[PBEsol] B3P2Sb [No. 44], at 4 GPa (remark: without LO-TO splitting): top zone-centre optical mode = 817 cm⁻¹